Calculated properties

cyclic adsorbate cyclo[C(CHC)CHCHCHCH] on a Ru(10-11) slab by RPBE//rev-vdW-DF2 (remark: the same calculation in rev-vdW-DF2 missed its lab check) -> ΔE_form (ref. CH₄(g) and H₂(g)) 7.84 eV
SiH₂/Mo(110) adsorption system by optB88-vdW//rev-vdW-DF2 (remark: the same calculation in rev-vdW-DF2 missed its lab check) -> ΔE_form (ref. SiH₄(g) and H₂(g)) -1.67 eV
low-density amorphous InGaZnO₄ (4.75 g/cm³) with one O atom replaced by N, in place of an O atom that was bonded to Ga at 1.86 and 1.89 Å and In at 2.23 Å, Fermi level at the bottom of the conduction band, with 1/2 N₂ and 1/2 O₂ as references by HSE06 (relaxed in HSE06) (remark: a learned potential made the glass; not checked against measurements, and a related check on crystals missed; one site in one model) -> formation energy of the defect in the 0 charge state 4.70 eV, formation energy of the defect in the -1 charge state 3.40 eV
CH₃C(O)CHCHCHCH/Rh(111) adsorption system by r2SCAN+rVV10//rev-vdW-DF2 (remark: the same calculation in rev-vdW-DF2 missed its lab check; the slab's lower magnetic state isn't used) -> reaction energy to form it from the gases CH₄, H₂O and H₂ 5.18 eV
CH2C(C)CH adsorbed on Al-terminated RuAl(100) by r2SCAN+rVV10//rev-vdW-DF2 (remark: the same calculation in rev-vdW-DF2 missed its lab check) -> ΔE_form (ref. CH₄(g) and H₂(g)) 6.69 eV
CH2CHCH2O adsorbed on Cu(111) by r2SCAN+rVV10//rev-vdW-DF2 (remark: the same calculation in rev-vdW-DF2 missed its lab check) -> reaction energy to form it from the gases CH₄, H₂O and H₂ 3.43 eV
interstitial Cl in amorphous Ga-Zn oxide (Ga:Zn = 5:1), at a site where it rests at charge -1 as a chloride ion, with Cl bonded to Ga at 2.28 Å, Ga at 2.60 Å, Fermi level at the conduction band minimum, against ½Cl2 by HSE06 (relaxed in HSE06) (remark: a learned potential made the glass; not checked against measurements; one site in one model) -> formation energy of the defect in the -1 charge state -1.02 eV
CN on CH/Ir(111) at a precoverage of 7.8 CH/nm², cell cross-section 1.03 nm^2 by rev-vdW-DF2 (remark: this method missed its lab check on clean surfaces) -> reaction energy to form it from the gases CH₄, NH₃ and H₂ 2.30 eV, change in adsorption energy relative to the clean surface (positive = weaker binding) -0.10 eV